DFT results

r²SCAN run on Zn2In2GaGe (space group P1), +1.6% biaxial strain in the (001) plane finished: longest Ga–neighbour distance in the first coordination sphere = 2.759 angstrom, lattice strain perpendicular to the (001) planes = -1.103 %
HSE06+D3 run on In2Al5GaTe4S4 (space group Cm), +3.6% biaxial strain in the (100) plane finished: longest Ga–neighbour distance in the first coordination sphere = 2.546 angstrom, lattice strain perpendicular to the (100) planes = -2.836 %
r²SCAN run on Ta4Ga3Al (space group Pmm2), +0.5% uniaxial strain along [001] finished: longest Ga–neighbour distance in the first coordination sphere = 2.937 angstrom, average transverse strain = -0.131 %
r²SCAN run on In2Ga2GeO8 (space group C2/m), (001) in-plane biaxial strain of -1% finished: longest Ga–neighbour distance in the first coordination sphere = 1.876 angstrom, lattice strain perpendicular to the (001) planes = 0.862 %
HSE run on Ga4Al3In3P4Sb6 (space group Cm), at 1.5 GPa finished: longest Ga–neighbour distance in the first coordination sphere = 2.611 angstrom, volumetric change = -2.455 %
HSE run on Ga4AlInN6 (space group Cmmm), -1.6% axial strain in the [001] direction finished: longest Ga–neighbour distance in the first coordination sphere = 2.173 angstrom, average transverse strain = 0.539 %
r²SCAN run on YGa (space group Cmcm), +2% uniaxial strain along [100] finished: longest Ga–neighbour distance in the first coordination sphere = 2.597 angstrom, average transverse strain = -0.546 %
r²SCAN run on Cu2InGa4 (space group C2/m), (100) in-plane biaxial strain of -1.5% finished: longest Ga–neighbour distance in the first coordination sphere = 3.103 angstrom, lattice strain perpendicular to the (100) planes = 1.356 %